First-principles data

formula, symmetry, theory, result
Rb₂USCl₅, I4mm, DFT-HSE06, calculated smallest valence-to-conduction band separation at the same k-point 3.16 eV
Gd2USe5, Pnma, DFT-HSE06, calculated smallest valence-to-conduction band separation at the same k-point 1.56 eV
CsBaUSe₄, Cmcm, r2SCAN+rVV10, calculated smallest valence-to-conduction band separation at the same k-point 0.92 eV; calculated E_gap with SO coupling 0.66 eV
TlEuBr₃, Cmcm, DFT-HSE06, calculated smallest valence-to-conduction band separation at the same k-point 2.62 eV